Calculated properties

1. Zr2Co2Au (P4/mbm): DFT-r2SCAN volume 16.0 A^3/atom